Calculated properties

compound & symmetry & case & method & remark & surface energy σ [J m⁻²] \\
\hline
RePtS2Te2 & Imm2 & (110) surface, 10.2 Å film & PBEsol & - & 0.44 \\
AlN & - & (10$\bar{1}$0) surface plane, 5.4 Å thick film & LDA & doubtful: it includes the strain energy of another functional's geometry & 2.48 \\
δ′-NbN & P63/mmc & (10-10) surface, 7.7 Å film & PBE & - & 2.15 \\
ZrSiO4 & I41/amd & (110) surface, 9.4 Å film & PBE & doubtful: it includes the strain energy of another functional's geometry & 1.06 \\
SrPd$_{2}$Ge$_{2}$ & I4/mmm & (100) surface plane, 4.4 Å thick film & optB88-vdW & doubtful: it includes the strain energy of another functional's geometry & 1.05 \\
YScN$_{2}$ & P4/nmm & (100) surface plane, 6.7 Å thick film & PET-MAD-S 1.6+D3(BJ) (machine-learned potential) & - & 2.56 \\
Au$_{3}$Ag & C2/m & (010) surface plane, 4.3 Å thick film & MACE-MPA-0 (machine-learned potential) & - & 0.91 \\
CoNiB$_{2}$ & Pmn2$_{1}$ & (100) surface plane, 5.9 Å thick film & MACE-MPA-0 (machine-learned potential) & - & 2.57 \\
NaBiS$_{2}$ & R$\bar{3}$m & (11$\bar{2}$0) surface plane, 8.1 Å thick film & PBE & doubtful: it includes the strain energy of another functional's geometry & 0.37 \\
Au3Cu & Pm-3m & (111) surface, 6.9 Å film & PET-OMat-S (machine-learned potential) & - & 0.80 \\
PbCdTe$_{2}$ & R$\bar{3}$m & (11$\bar{2}$0) surface plane, 9.0 Å thick film & r²SCAN+rVV10 & - & 0.38 \\
RhPt & R$\bar{3}$m & (10$\bar{1}$0) surface plane, 5.5 Å thick film & PBE & doubtful: it includes the strain energy of another functional's geometry & 2.00 \\